TASK run on Si replacing Hf near the interface of an amorphous HfO₂ layer on amorphous In₃GaZn₂O₈, 6.2 Å deep in the a-HfO₂ layer measured from interface 1, bonded to 6 O (remark: one site in one model; shallow levels aren't counted) finished: stable charge across the gap of amorphous In3GaZn2O8 = 0.00 e
r2SCAN meta-GGA run on Ga replacing Al near the interface of an amorphous Al₂O₃ layer on amorphous In₃GaZn₂O₈, 4.4 Å deep in the a-Al₂O₃ layer measured from interface 2, bonded to 5 O (remark: one site in one model; shallow levels aren't counted) finished: stable charge across the gap of amorphous In3GaZn2O8 = 0.00 e